Simulation summary

When interstitial H near the interface of amorphous Al2O3 on SnO(001) (0.2 Å into the SnO layer from interface 1, coordination 1 O (q = +1) and 1 Sn (q = -1)) is calculated with HSE06+D3(BJ) (remark: one site in one model; one charge is only metastable; this method missed its lab check; includes rebonding), the vertical charge transition level above the SnO VBM (charge 0 → -1) is 1.14 eV, the E(q = -1, geometry of q = 0) − E(q = -1, relaxed geometry) is 1.58 eV and the ΔQ = (Σ m_i ΔR_i²)^½ between charge states 0 and -1 is 10.9 amu^½ Å.